With transition-state theory on r2SCAN+rVV10, we obtain for the reaction Mo(CO)6 → Mo(CO)5* + CO on 4H-SiC(0001), with one OH on each top Si atom (0.98 nm² cell, gas at 10 Pa) (remark: this method missed its lab check on sticking probabilities; on the hexagonally stacked one of this polytype's two terraces) a kB T² d ln k/dT for the reaction from the adsorbed state at 250 °C of 1.48 eV, a log10 of the prefactor of the reaction from the adsorbed state in s⁻¹ at 250 °C of 13.3, a log10 of the surface reaction rate constant relative to the adsorbed state, k in s⁻¹, T = 250 °C of -0.9, a log10 kr (reverse reaction, kr in s⁻¹) at 250 °C of 6.6 and a log10 of the reaction probability at 250 °C of -14.7. With transition-state theory on HSE06-D3(BJ)//r2SCAN+rVV10, we obtain for the reaction O-H* + Ru(tmm)(CO)3 → O-Ru(CO)3(tmm·H)* (Ru(tmm)(CO)3 = tricarbonyl(trimethylenemethane)ruthenium) at a full inhibitor layer of acetylacetone (enol) (bound by Hacac + OH* → C5H7O2* + H2O; 3.6 per nm²), less one molecule per cell, on OH-terminated amorphous Al2O3 (7.2 OH nm⁻²) (1.11 nm² surface unit cell, gas-phase pressure of 10 Pa) (remark: not checked against measurements; an unconfirmed saddle; one patch of a glass that a learned potential made; the slab has a lower form; with estimated vibrations) a kB T² d ln k/dT for the reaction from the adsorbed state at 250 °C of 1.91 eV, a log10 of the surface reaction rate constant relative to the adsorbed state, k in s⁻¹, T = 250 °C of -6.4, a log10 kr (reverse reaction, kr in s⁻¹) at 250 °C of 3.7 and a log10 of the site-normalized forward reaction rate in s⁻¹ at 250 °C, treating the reaction as irreversible of -16.4. Calculations on the reaction CoCp(CO)2 → Co(C5H5)(CO)* + CO (CoCp(CO)2 = dicarbonyl(cyclopentadienyl)cobalt) on Cu2O(100) with bridging OH at an areal density of 5.6/nm², standing in for copper's native oxide (1.43 nm² surface unit cell, gas-phase pressure of 10 Pa) with transition-state theory on r2SCAN+rVV10 (remark: this method missed its lab check on sticking probabilities; a structure isn't fully relaxed) yield a kB T² d ln k/dT for the reaction from the adsorbed state at 250 °C of 0.98 eV, a log10 of the prefactor of the reaction from the adsorbed state in s⁻¹ at 250 °C of 12.0, a log10 of the surface reaction rate constant relative to the adsorbed state, k in s⁻¹, T = 250 °C of 2.6, a log10 kr (reverse reaction, kr in s⁻¹) at 250 °C of 11.7 and a log10 of the reaction probability at 250 °C of -10.5. With transition-state theory on optB88-vdW//r2SCAN+rVV10, we obtain for the reaction N-H* + Hf(MeCp)2Me2 → N-Hf(MeCp)2Me* + CH4 (with that N pulled off the surface in the product's settled form, so that the unit has no bond to the surface; Hf(MeCp)2Me2 = dimethylbis(methylcyclopentadienyl)hafnium) on AlN(0001) with 0.75 ML NH2 + 0.25 ML NH3 on the surface Al atoms (1.00 nm² surface unit cell, gas-phase pressure of 10 Pa) (remark: r2SCAN+rVV10 missed its lab check on sticking probabilities; the polar slab has an unscreened field; the saddle covers only part of the step) a kB T² d ln k/dT for the reaction from the adsorbed state at 250 °C of 2.06 eV, a log10 of the surface reaction rate constant relative to the adsorbed state, k in s⁻¹, T = 250 °C of -8.4 and a log10 of the reaction probability at 250 °C of -17.8. Calculations on the reaction O-H* + SiMe2(NMe2)2 → O-SiMe2(NMe2)* + HNMe2 (SiMe2(NMe2)2 = bis(dimethylamino)dimethylsilane) on monoclinic ZrO2(-111), hydroxylated (4.5 bridging OH per nm²) (1.33 nm² surface unit cell, gas-phase pressure of 10 Pa) with transition-state theory on rev-vdW-DF2//r2SCAN+rVV10 (remark: this method missed its lab check on sticking probabilities; includes a rearrangement of the surface) yield a kB T² d ln k/dT for the reaction from the adsorbed state at 250 °C of 0.85 eV and a log10 of the surface reaction rate constant relative to the adsorbed state, k in s⁻¹, T = 250 °C of 5.3. With transition-state theory on r2SCAN+rVV10, we obtain for the reaction Ru(EtCp)2 → C14H17Ru* + H* (by C-H scission; Ru(EtCp)2 = bis(ethylcyclopentadienyl)ruthenium) at a full inhibitor layer of butanal (bound by butanal → C4H7O* + ½ H2; 3.8 per nm²) on bare Ru(0001) (1.57 nm² cell, gas at 10 Pa) (remark: not checked against measurements; the inhibitors move aside, over an unknown barrier; with estimated vibrations) a kB T² d ln k/dT for the reaction from the adsorbed state at 250 °C of 1.30 eV, a log10 of the prefactor of the reaction from the adsorbed state in s⁻¹ at 250 °C of 12.8, a log10 of the surface reaction rate constant relative to the adsorbed state, k in s⁻¹, T = 250 °C of 0.3, a log10 kr (reverse reaction, kr in s⁻¹) at 250 °C of 7.5 and a log10 of the reaction probability at 250 °C of -11.1. With transition-state theory on optB88-vdW//r2SCAN+rVV10, we obtain for the reaction Si-H* + SiH3Cl → Si-Cl* + SiH4 on H-passivated Si(100)-2×1 with each dimer atom bonded to one H (1.18 nm² surface unit cell, gas-phase pressure of 10 Pa) (remark: r2SCAN+rVV10 missed its lab check on sticking probabilities) a kB T² d ln k/dT for the reaction from the adsorbed state at 250 °C of 1.62 eV, a log10 of the surface reaction rate constant relative to the adsorbed state, k in s⁻¹, T = 250 °C of -2.8, a log10 kr (reverse reaction, kr in s⁻¹) at 250 °C of -3.8 and a log10 of the reaction probability at 250 °C of -15.8. Calculations on the reaction OH* + aniline → NHPh* + H2O on OH-terminated amorphous Ta2O5 (4.7 OH nm⁻²) (1.27 nm² surface unit cell, gas-phase pressure of 10 Pa) with transition-state theory on r2SCAN+rVV10 (remark: this method missed its lab check on sticking probabilities; one patch of a glass that a learned potential made; the slab has a lower form) yield a kB T² d ln k/dT for the reaction from the adsorbed state at 250 °C of 1.24 eV, a log10 of the prefactor of the reaction from the adsorbed state in s⁻¹ at 250 °C of 12.6, a log10 of the surface reaction rate constant relative to the adsorbed state, k in s⁻¹, T = 250 °C of 0.7, a log10 kr (reverse reaction, kr in s⁻¹) at 250 °C of 10.5 and a log10 of the reaction probability at 250 °C of -4.4. With transition-state theory on r2SCAN+rVV10, we obtain for the reaction Ru(tmm)(CO)3 → Ru(tmm)(CO)2* + CO* (Ru(tmm)(CO)3 = tricarbonyl(trimethylenemethane)ruthenium) at a full inhibitor layer of N,N-dimethylaniline (bound by PhNMe2 → C8H10N* + ½ H2; 2.2 per nm²), less one molecule per cell, on bare TiN(100) (1.78 nm² cell, gas at 10 Pa) (remark: not checked against measurements; its electronic state is in doubt; with estimated vibrations) a kB T² d ln k/dT for the reaction from the adsorbed state at 250 °C of 0.39 eV, a log10 of the prefactor of the reaction from the adsorbed state in s⁻¹ at 250 °C of 13.1, a log10 of the surface reaction rate constant relative to the adsorbed state, k in s⁻¹, T = 250 °C of 9.4, a log10 kr (reverse reaction, kr in s⁻¹) at 250 °C of 7.8 and a log10 of the site-normalized forward reaction rate in s⁻¹ at 250 °C, treating the reaction as irreversible of 4.0. Calculations on the reaction O-H* + HfCl4 → O-HfCl3* + HCl at a full inhibitor layer of butanoic acid (bound by nPrCOOH + OH* → C4H7O2* + H2O; 3.4 per nm²), less one molecule per cell, on OH-terminated amorphous SiO2 (4.1 OH nm⁻²) (1.45 nm² surface unit cell, gas-phase pressure of 10 Pa) with transition-state theory on HSE06-D3(BJ)//r2SCAN+rVV10 (remark: not checked against measurements; an unconfirmed saddle; one patch of a glass that a learned potential made; the slab has a lower form; with estimated vibrations) yield a kB T² d ln k/dT for the reaction from the adsorbed state at 250 °C of 0.57 eV, a log10 of the surface reaction rate constant relative to the adsorbed state, k in s⁻¹, T = 250 °C of 7.6, a log10 kr (reverse reaction, kr in s⁻¹) at 250 °C of 12.9 and a log10 of the reaction probability at 250 °C of 0.0. Calculations on the reaction H2 → H* + H* on bare C54-TiSi2(001) (1.57 nm² cell, gas at 10 Pa) with transition-state theory on r2SCAN+rVV10 (remark: this method missed its lab check on barriers; the slab has a lower form) yield a kB T² d ln k/dT for the reaction from the adsorbed state at 250 °C of 0.27 eV, a log10 of the prefactor of the reaction from the adsorbed state in s⁻¹ at 250 °C of 12.5, a log10 of the surface reaction rate constant relative to the adsorbed state, k in s⁻¹, T = 250 °C of 9.8, a log10 kr (reverse reaction, kr in s⁻¹) at 250 °C of 9.1 and a log10 of the reaction probability at 250 °C of -1.7. Calculations on the reaction O-H* + Ru(tmm)(CO)3 → O-Ru(CO)3(tmm·H)* (Ru(tmm)(CO)3 = tricarbonyl(trimethylenemethane)ruthenium) on amorphous Si2N2O surface model with NH2, OH and NH groups at respective areal densities of 1.7, 3.4 and 3.4 nm⁻² (1.18 nm² surface unit cell, gas-phase pressure of 10 Pa) with transition-state theory on optB88-vdW//r2SCAN+rVV10 (remark: r2SCAN+rVV10 missed its lab check on sticking probabilities; its edge-sharing tetrahedra may be unusually reactive; one patch of a glass that a learned potential made; the slab has a lower form) yield a kB T² d ln k/dT for the reaction from the adsorbed state at 250 °C of 0.93 eV, a log10 of the surface reaction rate constant relative to the adsorbed state, k in s⁻¹, T = 250 °C of 3.5, a log10 kr (reverse reaction, kr in s⁻¹) at 250 °C of 5.8 and a log10 of the site-normalized forward reaction rate in s⁻¹ at 250 °C, treating the reaction as irreversible of -2.3. With transition-state theory on HSE06-D3(BJ)//r2SCAN+rVV10, we obtain for the reaction N-H* + AlEt3 → N-AlEt2* + C2H6 (AlEt3 = triethylaluminium) on amorphous Si3N4 with 4.3 NH2 and 4.3 NH per nm² (1.16 nm² cell, gas at 10 Pa) (remark: r2SCAN+rVV10 missed its lab check on sticking probabilities; its edge-sharing tetrahedra may be unusually reactive; one patch of a glass that a learned potential made; the slab has a lower form) a kB T² d ln k/dT for the reaction from the adsorbed state at 250 °C of 0.95 eV, a log10 of the surface reaction rate constant relative to the adsorbed state, k in s⁻¹, T = 250 °C of 3.2, a log10 kr (reverse reaction, kr in s⁻¹) at 250 °C of 1.2 and a log10 of the reaction probability at 250 °C of 0.0. With transition-state theory on rev-vdW-DF2//r2SCAN+rVV10, we obtain for the reaction Ti(NMe2)4 → C8H23N4Ti* + H* (by C-H scission; Ti(NMe2)4 = tetrakis(dimethylamido)titanium) on bare W(110) slab (1.13 nm² surface unit cell, gas-phase pressure of 10 Pa) (remark: this method missed its lab check on sticking probabilities) a kB T² d ln k/dT for the reaction from the adsorbed state at 250 °C of 0.24 eV, a log10 of the surface reaction rate constant relative to the adsorbed state, k in s⁻¹, T = 250 °C of 10.8, a log10 kr (reverse reaction, kr in s⁻¹) at 250 °C of 1.4 and a log10 of the reaction probability at 250 °C of 0.0. With transition-state theory on r2SCAN+rVV10, we obtain for the reaction C6H4N3* + H2O → benzotriazole + OH* at a full inhibitor layer of benzotriazole (bound by benzotriazole → C6H4N3* + ½ H2; 4.7 per nm²) on bare Cu(111) slab (1.48 nm² surface unit cell, gas-phase pressure of 10 Pa) (remark: this method missed its lab check on layers' densities and losses; includes a rearrangement of the surface) a kB T² d ln k/dT for the reaction from the adsorbed state at 250 °C of 0.03 eV, a log10 of the prefactor of the reaction from the adsorbed state in s⁻¹ at 250 °C of 13.2 and a log10 of the surface reaction rate constant relative to the adsorbed state, k in s⁻¹, T = 250 °C of 12.9. Calculations on the reaction O-H* + HfCpCl3 → O-Hf(C5H5)Cl2* + HCl (HfCpCl3 = trichloro(cyclopentadienyl)hafnium) on a-WO3 with 4.1 OH/nm² (W native oxide model) (1.46 nm² surface unit cell, gas-phase pressure of 10 Pa) with transition-state theory on HSE06-D3(BJ)//r2SCAN+rVV10 (remark: r2SCAN+rVV10 missed its lab check on sticking probabilities; a lower path may exist; one patch of a glass that a learned potential made) yield a kB T² d ln k/dT for the reaction from the adsorbed state at 250 °C of 0.60 eV, a log10 of the surface reaction rate constant relative to the adsorbed state, k in s⁻¹, T = 250 °C of 5.7, a log10 kr (reverse reaction, kr in s⁻¹) at 250 °C of 10.8 and a log10 of the reaction probability at 250 °C of -0.7. Calculations on the reaction OH* + BuSH → SBu* + H2O (BuSH = butanethiol) on hydroxylated rutile SnO2(110), with 4.7 terminal OH and 4.7 bridging OH per nm² (1.29 nm² surface unit cell, gas-phase pressure of 10 Pa) with transition-state theory on optB88-vdW//r2SCAN+rVV10 (remark: r2SCAN+rVV10 missed its lab check on sticking probabilities; sensitive to the slab's thickness) yield a kB T² d ln k/dT for the reaction from the adsorbed state at 250 °C of 1.16 eV, a log10 of the surface reaction rate constant relative to the adsorbed state, k in s⁻¹, T = 250 °C of 0.2, a log10 kr (reverse reaction, kr in s⁻¹) at 250 °C of 0.5 and a log10 of the reaction probability at 250 °C of -10.3. With transition-state theory on rev-vdW-DF2//r2SCAN+rVV10, we obtain for the reaction [C8H17S]* + Mo(CO)6 → [C8H17S]Mo(CO)5* + CO at a full inhibitor layer of 1-octanethiol (bound by OctSH → C8H17S* + ½ H2; 5.9 per nm²), less one molecule per cell, on bare Mo(110) (1.54 nm² cell, gas at 10 Pa) (remark: not checked against measurements; a structure isn't fully relaxed; from a constrained structure, not a true saddle; the reference layer relaxed to a lower form; with estimated vibrations) a kB T² d ln k/dT for the reaction from the adsorbed state at 250 °C of 3.02 eV, a log10 of the surface reaction rate constant relative to the adsorbed state, k in s⁻¹, T = 250 °C of -20.2 and a log10 of the reaction probability at 250 °C of -35.3. With transition-state theory on ωB97M-V//r2SCAN+rVV10, we obtain for the reaction O-H* + MoCl5 → O-MoCl4* + HCl on OH-terminated amorphous HfO2 (6.7 OH nm⁻²) (1.19 nm² surface unit cell, gas-phase pressure of 10 Pa) (remark: r2SCAN+rVV10 missed its lab check on sticking probabilities; includes a rearrangement of the surface; one patch of a glass that a learned potential made; the saddle may be that of another motion; with estimated vibrations) a kB T² d ln k/dT for the reaction from the adsorbed state at 250 °C of 0.82 eV and a log10 of the surface reaction rate constant relative to the adsorbed state, k in s⁻¹, T = 250 °C of 4.1. Calculations on the reaction Hf(NMe2)4 → C8H23HfN4* + H* (by C-H scission; Hf(NMe2)4 = tetrakis(dimethylamido)hafnium) at a full inhibitor layer of (dimethylamino)trimethylsilane (bound by SiMe3(NMe2) → SiC5H14N* + ½ H2; 2.0 per nm²), less one molecule per cell, on bare Co(0001) (1.47 nm² cell, gas at 10 Pa) with transition-state theory on r2SCAN+rVV10 (remark: not checked against measurements; an unconfirmed saddle; with estimated vibrations) yield a kB T² d ln k/dT for the reaction from the adsorbed state at 250 °C of 0.60 eV, a log10 of the prefactor of the reaction from the adsorbed state in s⁻¹ at 250 °C of 9.9, a log10 of the surface reaction rate constant relative to the adsorbed state, k in s⁻¹, T = 250 °C of 4.1, a log10 kr (reverse reaction, kr in s⁻¹) at 250 °C of -1.8 and a log10 of the reaction probability at 250 °C of -4.9.